Q: What does G0W0 from r2SCAN give for NaCaLuH6 [P-6, #174]?
A: The smallest direct energy gap from single-shot GW with r²SCAN orbitals and eigenvalues is 5.86 eV and the G₀W₀/r²SCAN gap difference Eg(direct) − Eg(fundamental) is 0.60 eV.

Task: estimate the HSE06 result for MgZn(SeCN)4 [R3, #146].
Answer: theoretical smallest direct gap 2.87 eV

Task: estimate the r2SCAN result for BaZnSi [P6_3/mmc, #194].
Answer: density 4.75 g cm⁻³, formation energy ΔEcp relative to the most competing phases -30 meV/atom, cohesive energy (E_coh) 3.19 eV atom⁻¹ and total DOS at the Fermi energy 0.22 per eV per atom

Task: estimate the r2SCAN+rVV10 result for MgZn2As2 [P-3m1].
Answer: theoretical energy gap 0.49 eV

Q: What does r2SCAN give for Y2PdAg2 [I4/mmm, #139]?
A: The density is 7.79 g cm⁻³, the formation energy ΔEcp relative to the most competing phases is 35 meV/atom, the cohesive energy (E_coh) is 4.14 eV atom⁻¹ and the total DOS at the Fermi energy is 0.48 per eV per atom.

Q: What does r2SCAN give for Lu2Pd6BH [Fm-3m]?
A: The heat of formation is -0.72 eV atom⁻¹.

Task: estimate the r2SCAN result for Ca2MgPN [Ima2, #46].
Answer: volume per atom 18.6 Å3/atom

Task: estimate the HSE06+D3 result for Si4CH3Cl [P3, #143].
Answer: heat of formation -0.26 eV atom⁻¹